DFT results

DFT-r2SCAN run on Cs2Rb3F5 (C2/m) finished: average net Bader charge per Cs atom = 0.90 e, average net Bader charge per Rb atom = 0.88 e, average net Bader charge per F atom = -0.88 e
DFT-r2SCAN run on tetragonal La2Au4Ga3Bi (P-4m2, #115) finished: average net Bader charge per La atom = 1.66 e, average net Bader charge per Au atom = -1.05 e, average net Bader charge per Ga atom = 0.28 e, average net Bader charge per Bi atom = 0.06 e
r2SCAN+rVV10 run on rhombohedral Cs3La3HfS8 (R-3m, #166) finished: average net Bader charge per Cs atom = 0.81 e, average net Bader charge per La atom = 1.92 e, average net Bader charge per Hf atom = 2.28 e, average net Bader charge per S atom = -1.31 e
DFT-r2SCAN run on Nb2VSn (P42/mmc) finished: average net Bader charge per Nb atom = 0.31 e, average net Bader charge per V atom = 0.44 e, average net Bader charge per Sn atom = -1.07 e
DFT-r2SCAN run on V5W4Mo (P4/mmm) finished: average net Bader charge per V atom = 0.72 e, average net Bader charge per W atom = -0.75 e, average net Bader charge per Mo atom = -0.59 e
DFT-r2SCAN run on SrNi5Si3 (Cmcm) finished: average net Bader charge per Sr atom = 1.38 e, average net Bader charge per Ni atom = -0.40 e, average net Bader charge per Si atom = 0.21 e
r2SCAN+rVV10 run on rhombohedral BaSrPtAl (R3m, #160) finished: average net Bader charge per Ba atom = 0.87 e, average net Bader charge per Sr atom = 0.91 e, average net Bader charge per Pt atom = -2.85 e, average net Bader charge per Al atom = 1.07 e
DFT-r2SCAN run on monoclinic Sr3CeNp2N6 (C2/m, #12) finished: average net Bader charge per Sr atom = 1.42 e, average net Bader charge per Ce atom = 1.97 e, average net Bader charge per Np atom = 2.09 e, average net Bader charge per N atom = -1.74 e
DFT-r2SCAN run on tetragonal V2Co9Ga (P4/mmm, #123) finished: average net Bader charge per V atom = 1.09 e, average net Bader charge per Co atom = -0.27 e, average net Bader charge per Ga atom = 0.22 e
r2SCAN+U run on tetragonal In2CrF4 (I4/mmm, #139) finished: average net Bader charge per In atom = 0.86 e, average net Bader charge per Cr atom = 1.68 e, average net Bader charge per F atom = -0.85 e
DFT-r2SCAN run on RhSbTe (P21/c) finished: average net Bader charge per Rh atom = -0.39 e, average net Bader charge per Sb atom = 0.46 e, average net Bader charge per Te atom = -0.06 e
DFT-r2SCAN run on triclinic Bi2O2(SO3) (P1, #1) finished: average net Bader charge per Bi atom = 1.98 e, average net Bader charge per S atom = 2.66 e, average net Bader charge per O atom = -1.32 e